Calculated properties

PBE run on Zr3CN2 [Immm], (001) slab, 9.8 Å film finished: mean density of states in a window of roughly ±0.2 eV centred on EF = 0.412 states/eV per atom
PBE run on ZnSiBi2 [R3m] finished: mean density of states in a window of roughly ±0.2 eV centred on EF = 0.265 states/eV per atom, average band velocity magnitude at EF = 4.931 10⁵ m/s
optB88-vdW run on LuLa, (11-20)-oriented film, about 11 Å thick, with Sc for the outermost La finished: mean density of states in a window of roughly ±0.2 eV centred on EF = 1.853 states/eV per atom
r2SCAN run on HfZrTiN3 [Imm2], (010) slab, 6.7 Å film finished: mean density of states in a window of roughly ±0.2 eV centred on EF = 0.368 states/eV per atom
PBEsol run on Ba2GeSi [Amm2], (010) slab, 5.0 Å film finished: mean density of states in a window of roughly ±0.2 eV centred on EF = 1.177 states/eV per atom
PW91 run on omega-phase titanium, (11-20) slab, 9.0 Å film finished: mean density of states in a window of roughly ±0.2 eV centred on EF = 1.607 states/eV per atom
r2SCAN+rVV10 run on Nb2Cr2CN [P21/m], (010) slab, 6.1 Å film (remark: doubtful: a missing or small moment may come from starting with too little spin, or none) finished: mean density of states in a window of roughly ±0.2 eV centred on EF = 0.654 states/eV per atom
PBEsol run on Mo, (110) film, about 9 Å thick, with Ta for the outermost Mo finished: mean density of states in a window of roughly ±0.2 eV centred on EF = 0.679 states/eV per atom
PBEsol run on HfZr2Ni3Al3 [Amm2] finished: mean density of states in a window of roughly ±0.2 eV centred on EF = 0.454 states/eV per atom
PBE run on Nb4N5 [I4/m], (001) slab, 6.4 Å film finished: mean density of states in a window of roughly ±0.2 eV centred on EF = 0.357 states/eV per atom
PBEsol run on Co3Cu3Al2 [R-3m], (10-10) slab, 4.7 Å film finished: mean density of states in a window of roughly ±0.2 eV centred on EF = 0.800 states/eV per atom, spin polarization near the Fermi level = -46.18 %, highest spin magnetic moment among all atomic sites = 1.399 μB
optB86b-vdW run on MoP [P-6m2], (11-20) surface, 9.7 Å film finished: mean density of states in a window of roughly ±0.2 eV centred on EF = 0.907 states/eV per atom
PBE run on Ni2GeSi [Pmn21], (100) slab, 8.5 Å film finished: mean density of states in a window of roughly ±0.2 eV centred on EF = 0.485 states/eV per atom
LDA run on PdHg, (110) film, about 11 Å thick, with Zn for the outermost Hg (remark: doubtful) finished: mean density of states in a window of roughly ±0.2 eV centred on EF = 0.334 states/eV per atom
PBE run on RuNi [R-3m], (10-10) slab, 4.5 Å film finished: mean density of states in a window of roughly ±0.2 eV centred on EF = 2.029 states/eV per atom
LDA run on PdNiSi [P3m1], (11-20) slab, 4.0 Å film finished: mean density of states in a window of roughly ±0.2 eV centred on EF = 0.843 states/eV per atom
PBE run on VPt3 [Pm-3m], (111) slab, 6.7 Å film finished: mean density of states in a window of roughly ±0.2 eV centred on EF = 1.261 states/eV per atom, spin polarization near the Fermi level = 45.87 %, highest spin magnetic moment among all atomic sites = 1.500 μB
PBE run on Hf4ZnSi [I422], (100) surface, 9.9 Å film finished: mean density of states in a window of roughly ±0.2 eV centred on EF = 0.929 states/eV per atom
LDA run on alpha-ThSi2-type lanthanum disilicide finished: mean density of states in a window of roughly ±0.2 eV centred on EF = 0.465 states/eV per atom
PBEsol run on HfPtGe2 [Pmn21], (010) slab, 11.7 Å film finished: mean density of states in a window of roughly ±0.2 eV centred on EF = 0.558 states/eV per atom
LDA run on anti-CdI2-type dititanium oxide [P-3m1], (11-20) slab, 6.0 Å film finished: mean density of states in a window of roughly ±0.2 eV centred on EF = 1.075 states/eV per atom
PW91 run on TiPdSi2 [P21/m], (010) slab, 7.0 Å film finished: mean density of states in a window of roughly ±0.2 eV centred on EF = 0.582 states/eV per atom
PBEsol run on MnFe6 [C2/m], (100) slab, 10.1 Å film (remark: doubtful) finished: mean density of states in a window of roughly ±0.2 eV centred on EF = 1.340 states/eV per atom, spin polarization near the Fermi level = -13.36 %, highest spin magnetic moment among all atomic sites = 2.493 μB
PBEsol run on MoGeSi [I4mm], (110) slab, 9.3 Å film finished: mean density of states in a window of roughly ±0.2 eV centred on EF = 0.585 states/eV per atom
PW91 run on AuAg3 [P63/mmc], (0001) slab, 7.2 Å film (remark: doubtful) finished: mean density of states in a window of roughly ±0.2 eV centred on EF = 0.447 states/eV per atom
PBEsol run on NiZnSn2 [P-3m1], (10-10) surface, 7.2 Å film finished: mean density of states in a window of roughly ±0.2 eV centred on EF = 0.649 states/eV per atom
LDA run on BaFe2PAs [I4mm], (100) slab, 3.8 Å film finished: mean density of states in a window of roughly ±0.2 eV centred on EF = 0.949 states/eV per atom, spin polarization near the Fermi level = -62.88 %, highest spin magnetic moment among all atomic sites = 1.916 μB
PBE run on C54-titanium disilicide, (001) slab, 17.0 Å film finished: mean density of states in a window of roughly ±0.2 eV centred on EF = 0.484 states/eV per atom
PBE run on LaMnSi2 [Cmcm], (001) slab, 4.0 Å film finished: mean density of states in a window of roughly ±0.2 eV centred on EF = 0.618 states/eV per atom, spin polarization near the Fermi level = -21.27 %, highest spin magnetic moment among all atomic sites = 3.226 μB
r2SCAN+D3(BJ) run on Ba2Ag2PBi [P-6m2] (remark: doubtful) finished: mean density of states in a window of roughly ±0.2 eV centred on EF = 0.039 states/eV per atom
PBE run on Hf2TiC3 [Cmmm], (010) slab, 13.5 Å film finished: mean density of states in a window of roughly ±0.2 eV centred on EF = 0.153 states/eV per atom
r2SCAN+SOC run on PtCuAl4 [R-3m], (11-20) slab, 6.2 Å film (remark: doubtful) finished: mean density of states in a window of roughly ±0.2 eV centred on EF = 0.394 states/eV per atom